1. SnZnAg₂S₄ in I4̄2m: ωB97X volume 23.5 Å³ per atom
2. Al₄Cr₂Zr in I4/mmm: r2SCAN meta-GGA volume 14.9 Å³ per atom
3. Nb₆Ta₂Ti in C2/m: DFT (PBEsol) volume 17.4 Å³ per atom
4. Co₄Zr₃Si₄ in Immm: DFT (PBEsol) volume 13.8 Å³ per atom